Calculated properties

B2 AuZn in Pm-3m, No. 221 (+0.8% isotropic strain within the (001) plane) was studied in PBE+SOC, where its DOS near EF (about ±0.2 eV) equals 0.229 states/eV per atom and its Fermi-surface average of vF equals 14.55 10⁵ m/s.
Within PBEsol, tetragonal Sc2GaN3 in I4/mmm, No. 139 (constrained to the Sc2AlN3 lattice) is found to have a calculated band-gap energy of 0.3 eV.
CsCl-type MgAg (under 10 GPa) was studied in PET-MAD-S 1.6 (machine-learned potential) (remark: without LO-TO splitting), where its highest phonon wavenumber at q = 0 (without LO–TO splitting) equals 260 cm^-1.
trigonal HfNb2CN2 in P-3m1, No. 164 was studied in r²SCAN, where its frequency of the lowest Γ-point optical mode (negative values denote imaginary frequencies) equals 104.2 cm^-1.
Within rSCAN, tetragonal WGeSi in I4mm, No. 107 is found to have a DOS near EF (about ±0.2 eV) of 0.106 states/eV per atom.
trigonal GaAlBP3 in P3m1, No. 156 was studied in PET-OMAD-S (machine-learned potential) (remark: without LO-TO splitting), where its highest phonon wavenumber at q = 0 (without LO–TO splitting) equals 702 cm^-1.
trigonal Hf2VN3 in P-3m1, No. 164 was studied in PET-OMAD-S (machine-learned potential), where its bulk modulus K equals 257 GPa.
ScAlN2 in P4/mmm (+1.2% uniaxial strain along [110]) was studied in B3LYP, where its calculated band-gap energy equals 2.3 eV.
half-Heusler NbFeSb (under 12 GPa) was studied in HSE06, where its calculated minimum direct band gap equals 2.148 eV.
Within r²SCAN, rhombohedral ZnCS3 in R-3c, No. 167 is found to have an effective mass of electrons of 0.45 m_0.
Within PBE, TiTaAg2 in P-6m2 (on the lattice of TiTaCu2) is found to have a calculated band-gap energy of 0.0 eV.
trigonal ordered Si0.5Ge0.5 in P-3m1, No. 164 (+3% isotropic strain within the (0001) plane) was studied in PBEsol, where its bulk modulus K equals 64 GPa.
AgCuSn2 in P-3m1 was studied in r²SCAN, where its mean atomic volume equals 21 Å³/atom.
Al3P2N in Cmc21 was studied in mBJ, where its effective mass of electrons equals 0.40 m_0.
Within LDA, B2NAs in P-4m2 (+2% biaxial strain in the (001) plane) is found to have an E(ε) − E(0) of 10.30 meV atom⁻¹ and a mean in-plane normal stress in the tension-positive convention of 8.576 GPa.
CdGeN2 in R-3m was studied in mBJ, where its calculated band-gap energy equals 1.3 eV.
B1 HfN (+2% isotropic strain within the (001) plane) was studied in SevenNet-0 (machine-learned potential), where its E(ε) − E(0) equals 14.07 meV atom⁻¹ and its mean in-plane normal stress in the tension-positive convention equals 9.254 GPa.
HfSiC2 in R3m (+1% uniaxial strain along [0001]) was studied in r²SCAN, where its calculated minimum direct band gap equals 1.564 eV.
Within PET-OMat-S (machine-learned potential), tetragonal NbRuAl2 in I-4m2, No. 119 is found to have a bulk modulus K of 174 GPa.
Within PBEsol, SnZn2O3 in I4/mmm is found to have a DOS near EF (about ±0.2 eV) of 0.125 states/eV per atom.
RuO2 in P42/mnm was studied in PET-OMAD-S (machine-learned potential), where its elastic stiffness c44 equals 103.0 GPa, its maximum zone-centre vibrational frequency of the computational cell equals 713.2 cm^-1 and its Poisson's ratio (Voigt–Reuss–Hill average) equals 0.344.
Within PBEsol, L11 PtCu in R-3m, No. 166 (under 6 GPa) is found to have a mean atomic volume of 13 Å³/atom.
Within PBE, cubic Al3BN4 in P-43m, No. 215 is found to have a mean atomic volume of 9 Å³/atom.
L10 PtZn in P4/mmm, No. 123 was studied in LDA (VWN), where its DOS near EF (about ±0.2 eV) equals 0.216 states/eV per atom and its Fermi-surface average of vF equals 11.41 10⁵ m/s.